With r²SCAN, we obtain for an oxygen vacancy near the a-SiO2/β-Ga2O3(-201) interface (5.7 Å into the amorphous SiO2 from interface 1, at a site bonded to 2 Si, Fermi level at the VBM of β-Ga2O3, against O2 molecules) (remark: one site in one model; not checked against measurements) an E_f (q = +1) of 5.50 eV and an E_f (q = 0) of 5.63 eV. Calculations on gaseous ICN (name: cyanogen iodide) with binary-encounter-Bethe (BEB) theory on G0W0 levels//ωB97X-D3(BJ) (remark: not checked against measurements) yield a position of the maximum in the electron ionisation cross-section of 69 eV. With r2SCAN on r2SCAN+rVV10 geometries, we obtain for intact adsorbed AlMe2Cl on bare α-quartz SiO2(0001), closed by siloxane bridges (coverage 0.70 per nm²) a ΔVL on adsorption with respect to the adsorbate-free substrate of 0.49 eV. Calculations on F_i at the Ga-terminated core of the Lomer dislocation in gallium arsenide (GaAs) [#216] (Burgers vector 1/2⟨110⟩, line along ⟨110⟩, glide plane (001), core structure: 5/7 ring, one defect per 16.0 Å of line) with HSE06 on r2SCAN geometries (remark: not checked against measurements; the crystal between the cell's cores is strongly sheared) yield a ground-state charge of the core-segregated defect, Fermi level 47% of the gap above the valence band edge of 1 e, a lowest-formation-energy charge state in the bulk crystal, E_F − E_V = 47% of E_g of -1 e and an ε(+1/-1) − E_VBM in the bulk of 0.23 eV. Calculations on S replacing C next to a C self-interstitial in 4H-silicon carbide (on the hexagonal site of C, net spin 1 μB at charge +1 and 0 μB at charge 0, in a metastable form at charge +1) with HSE06 + one-dimensional multiphonon theory (remark: it has rearranged away from the named sites; such values missed their lab check badly, and real capture can be far faster) yield a hole capture cross section by direct multiphonon emission at room temperature for the defect in charge state 0 of 5.8e-16 cm², a hole capture cross section by direct multiphonon emission at 150 K for the defect in charge state 0 of 7.3e-16 cm², a hole capture cross section by direct multiphonon emission at 450 K for the defect in charge state 0 of 5.4e-16 cm², a hole trapping coefficient at room temperature via direct multiphonon emission, trap charge state 0 prior to capture of 5.3e-09 cm³/s and an E_a(σ_p) near 300 K, q = 0 before capture of -0.01 eV. With r²SCAN, we obtain for Fe replacing Ti in rutile titanium dioxide (net spin 3 μB at charge +1 and 4 μB at charge 0) (remark: one charge is never the lowest (negative U); the spin is unsure; depends on the cell's size; such values missed their lab check) an accepting-mode phonon energy ħΩ for charge state +1, along the +1/0 configuration coordinate of 33 meV, a Franck–Condon shift d_FC in charge state 0, from the geometry of charge state +1 of 0.96 eV, a HR factor, q = 0, starting at the q = +1 geometry of 22, an accepting-mode phonon energy ħΩ for charge state 0, along the +1/0 configuration coordinate of 37 meV and a PL FWHM (0 K, electron capture, initial charge +1) of 0.52 eV. Calculations on the dissociation of adsorbed SiCl3N(CH3)2 into adsorbed SiCl2N(CH3)2 and Cl on Mo/Si-terminated tetragonal MoSi2(110) with harmonic transition-state theory on optB88-vdW//rev-vdW-DF2 (remark: the same calculation in rev-vdW-DF2 missed its lab check on barriers; no saddle was found on the path) yield a base-10 logarithm of the forward reaction rate constant in s⁻¹ at 200 °C of 13.0, a base-10 logarithm of the forward reaction rate constant in s⁻¹ at 300 °C of 13.0, a base-10 logarithm of the forward reaction rate constant in s⁻¹ at 400 °C of 13.1, a log10 k_b (s⁻¹ per site, unit coverages) at 300 °C of 6.8 and a log₁₀ of the surface reaction probability per collision from the gas phase at 300 °C of 0.0. Calculations on interstitial hydrogen near the interface between amorphous Al2O3 and the underlying amorphous SiO2 (4.3 Å into the amorphous SiO2 from interface 2, bonded to 1 O at charge +1, bonded to 1 Si at charge -1) with HISS (remark: one site in one model; its rebonding leaves an atom further out short of a bond; the H stays a proton, with its electrons on the stack's own atoms; its depth differs with its charge; the same calculation in HSE06 missed its lab check) yield a Hubbard U of the defect level, U_eff, with q = 0 as the middle charge state of -1.21 eV.